DFT results

When MoSi$_7$C$_8$ (space group R3m) (-0.5% strain applied along the [0001] axis) is calculated with DFT-r2SCAN, the DOS near E$_F$ (about ±0.4 eV) is 0.113 states/eV per atom, the energy difference ΔE with respect to the unstrained lattice is 0.450 meV atom⁻¹ and the applied uniaxial stress (σ > 0 for tension) is -2.706 GPa.
We ran DFT-r2SCAN on a freestanding sheet of ZrS$_2$ (zirconium disulfide) and found that its ionization potential is 6.81 eV.
When Ba$_2$Cu$_2$PSb (space group P$\bar{6}$m2) is calculated with DFT-PBEsol, the lattice parameter a is 4.347 Å, the c-axis lattice parameter is 9.364 Å, the volumetric mass density is 6.008 g/cm3, the ⟨d$_{NN}$⟩ is 2.784 Å, the shortest Cu–X distance (X in the first shell) is 2.510 Å and the longest center-to-vertex distance in the Cu coordination polyhedron is 2.510 Å.
When gold gallium chloride (AuGaCl$_4$) (space group C2/m) is calculated with DFT (LDA), the m$_e$* is 0.46 m0.